{"compound": "an isolated pair of neutral Be and Ag atoms", "system": "lowest electronic state found", "method": "scalar-relativistic r²SCAN", "highest occupied orbital energy (1.5 Å apart) [eV]": -4.17, "highest occupied orbital energy (1.6 Å apart) [eV]": -4.21, "highest occupied orbital energy (1.8 Å apart) [eV]": -4.29, "highest occupied orbital energy (2 Å apart) [eV]": -4.35}
{"compound": "pair of neutral F and K atoms in vacuum", "system": "lowest-energy electronic solution found", "method": "scalar-relativistic r²SCAN", "highest occupied orbital energy (0.9 Å apart) [eV]": -2.86, "highest occupied orbital energy (1 Å apart) [eV]": -2.79, "highest occupied orbital energy (1.1 Å apart) [eV]": -2.73, "highest occupied orbital energy (1.2 Å apart) [eV]": -2.83, "highest occupied orbital energy (1.3 Å apart) [eV]": -3.36, "highest occupied orbital energy (1.4 Å apart) [eV]": -4.11}
{"compound": "pair of neutral Te and Hg atoms in vacuum", "system": "lowest-energy electronic solution found", "method": "scalar-relativistic r²SCAN", "highest occupied orbital energy (0.4 Å apart) [eV]": -4.22, "highest occupied orbital energy (0.45 Å apart) [eV]": -3.39, "highest occupied orbital energy (0.5 Å apart) [eV]": -3.15, "highest occupied orbital energy (0.6 Å apart) [eV]": -3.92, "highest occupied orbital energy (0.7 Å apart) [eV]": -2.42, "highest occupied orbital energy (0.8 Å apart) [eV]": -2.17}
{"compound": "pair of neutral In and Ir atoms in vacuum", "system": "lowest-energy electronic solution found", "method": "scalar-relativistic r²SCAN", "highest occupied orbital energy (0.4 Å apart) [eV]": -4.82, "highest occupied orbital energy (0.45 Å apart) [eV]": -5.49, "highest occupied orbital energy (0.5 Å apart) [eV]": -4.13, "highest occupied orbital energy (0.6 Å apart) [eV]": -6.31, "highest occupied orbital energy (0.7 Å apart) [eV]": -6.06, "highest occupied orbital energy (0.8 Å apart) [eV]": -6.18}